TaZrB4 (space group P6/mmm), pair: Ta Zr; PET-MAD, in a cluster expansion on structures that the potential relaxed and DFT didn't; antisite concentration at 1000 K from a cluster expansion fitted to a machine-learned potential 50 %; ordering energy from an MLIP-based cluster expansion 11 meV atom⁻¹
La2SrSe2S2 (space group I2_12_12_1), pair: S Se; PET-MAD, in a cluster expansion on structures that the potential relaxed and DFT didn't; antisite concentration at 1000 K from a cluster expansion fitted to a machine-learned potential 50 %; ordering energy from an MLIP-based cluster expansion -5 meV atom⁻¹